First-principles data

Crystal & Case & Functional & Remark & Result \\
\hline
hydrogenated amorphous silicon carbonitride (SiCN:H) with 39% H (modelled as Si36N22C28H54) & reaction Si-N + H2 → Si-H + H-N of one molecule with one Si-N bond, at one 1.75 Å bond picked for a low transition state, with the attacked Si bonded to 2 N and 2 C, and the leaving N to 1 H and 2 Si at angles of 108° and 115° to the bond, with the molecule beside it, before it reacts & r2SCAN+rVV10 & the glass is a bond-switching model & distance of the departing nitrogen atom from the attacked silicon atom 1.75 Å; distance between the attacked Si and the attacking H of the molecule 4.86 Å; H(attacking)–H(transferred) distance 0.75 Å; d(N_leaving–H_transferred) 3.17 Å \\
amorphous Si3N4 & reaction Si-N + H2S → Si-SH + H-N of one molecule with one Si-N bond, at one 1.81 Å bond picked as typical, with the attacked Si bonded to 4 N, and the leaving N to 3 Si at angles of 114° and 125° to the bond, in the product & r2SCAN+rVV10 & a learned potential made the glass; other bonds change too & distance of the departing nitrogen atom from the attacked silicon atom 2.87 Å; interatomic distance from the attacked Si center to the S of the reacting molecule 2.34 Å; distance between the attacking molecule's sulfur and the transferring hydrogen 3.58 Å; d(N_leaving–H_transferred) 1.03 Å \\
amorphous SiBCN with 8% H (modelled as Si28B24N54C8H10) & reaction Si-N + HF → Si-F + H-N of one molecule with one Si-N bond, at one 1.78 Å bond picked as typical, with the attacked Si bonded to 4 N, and the leaving N to 3 Si at angles of 111° and 122° to the bond, in the product & r2SCAN+rVV10 & the glass is a bond-switching model & distance of the departing nitrogen atom from the attacked silicon atom 2.99 Å; interatomic distance from the attacked Si center to the F of the reacting molecule 1.65 Å; distance between the attacking molecule's fluorine and the transferring hydrogen 2.62 Å; d(N_leaving–H_transferred) 1.02 Å \\
amorphous Si4O5N2 & reaction Si-N + H2O → Si-OH + H-N of one molecule with one Si-N bond, at one 1.75 Å bond picked for a low transition state, with the attacked Si bonded to 2 O and 2 N, and the leaving N to 3 Si at angles of 115° and 129° to the bond, in the product & r2SCAN+rVV10 & a learned potential made the glass; the attacked bond doesn't fully break & distance of the departing nitrogen atom from the attacked silicon atom 2.00 Å; interatomic distance from the attacked Si center to the O of the reacting molecule 1.69 Å; distance between the attacking molecule's oxygen and the transferring hydrogen 1.82 Å; d(N_leaving–H_transferred) 1.04 Å \\
non-crystalline Hf₂Si₂O₅N₂ & reaction Si-N + NH3 → Si-NH2 + H-N of one molecule with one Si-N bond, at one 1.7 Å bond picked as typical, with the attacked Si bonded to 2 O and 2 N, and the leaving N to 3 Si at angles of 122° and 123° to the bond, in the product & r2SCAN+rVV10 & a learned potential made the glass; other bonds change too; the attacked bond doesn't fully break & distance of the departing nitrogen atom from the attacked silicon atom 1.87 Å; interatomic distance from the attacked Si center to the N of the reacting molecule 1.88 Å; distance between the attacking molecule's nitrogen and the transferring hydrogen 3.66 Å; d(N_leaving–H_transferred) 1.03 Å \\
Si₄₆N₃₂C₂₆H₂₈ model of a-SiCN:H at 21 at% H & reaction Si-N + H2O → Si-OH + H-N of one molecule with one Si-N bond, at one 1.84 Å bond picked for a low transition state, with the attacked Si bonded to 1 N and 3 C, and the leaving N to 3 Si at angles of 84° and 132° to the bond, in the product & r2SCAN+rVV10 & the glass is a bond-switching model & distance of the departing nitrogen atom from the attacked silicon atom 3.07 Å; interatomic distance from the attacked Si center to the O of the reacting molecule 1.65 Å; distance between the attacking molecule's oxygen and the transferring hydrogen 2.09 Å; d(N_leaving–H_transferred) 1.01 Å \\
amorphous SiOCN (hydrogen content 11 at.%, cell composition Si₄₀O₄₀N₁₈C₁₀H₁₄) & reaction Si-N + H2 → Si-H + H-N of one molecule with one Si-N bond, at one 1.73 Å bond picked as typical, with the attacked Si bonded to 2 O, 1 N and 1 C, and the leaving N to 3 Si at angles of 116° and 118° to the bond, with the molecule beside it, before it reacts & r2SCAN+rVV10 & the glass is a bond-switching model & distance of the departing nitrogen atom from the attacked silicon atom 1.73 Å; distance between the attacked Si and the attacking H of the molecule 5.38 Å; H(attacking)–H(transferred) distance 0.75 Å; d(N_leaving–H_transferred) 4.91 Å \\
hydrogenated amorphous silicon nitride (SiN:H) with 20% H (modelled as Si44N62H26) & reaction Si-N + H2S → Si-SH + H-N of one molecule with one Si-N bond, at one 1.77 Å bond picked as typical, with the attacked Si bonded to 1 H and 3 N, and the leaving N to 3 Si at angles of 106° and 126° to the bond, with the molecule beside it, before it reacts & r2SCAN+rVV10 & the glass is a bond-switching model & distance of the departing nitrogen atom from the attacked silicon atom 1.78 Å; interatomic distance from the attacked Si center to the S of the reacting molecule 3.93 Å; distance between the attacking molecule's sulfur and the transferring hydrogen 1.34 Å; d(N_leaving–H_transferred) 2.60 Å \\
amorphous hydrogenated silicon-rich nitride (SiN:H) with 13 atomic percent hydrogen (simulation cell Si₅₂N₅₆H₁₆) & reaction Si-N + H2 → Si-H + H-N of one molecule with one Si-N bond, at one 1.79 Å bond picked for a low product, with the attacked Si bonded to 3 N and 1 Si, and the leaving N to 3 Si at angles of 111° and 128° to the bond, in the product & r2SCAN+rVV10 & the glass is a bond-switching model & distance of the departing nitrogen atom from the attacked silicon atom 2.62 Å; distance between the attacked Si and the attacking H of the molecule 1.48 Å; H(attacking)–H(transferred) distance 2.80 Å; d(N_leaving–H_transferred) 1.02 Å \\
non-crystalline Si₂N₂O & reaction Si-N + HF → Si-F + H-N of one molecule with one Si-N bond, at one 1.75 Å bond picked as typical, with the attacked Si bonded to 2 O and 2 N, and the leaving N to 3 Si at angles of 131° and 132° to the bond, in the product & r2SCAN+rVV10 & a learned potential made the glass & distance of the departing nitrogen atom from the attacked silicon atom 3.21 Å; interatomic distance from the attacked Si center to the F of the reacting molecule 1.58 Å; distance between the attacking molecule's fluorine and the transferring hydrogen 2.39 Å; d(N_leaving–H_transferred) 1.01 Å \\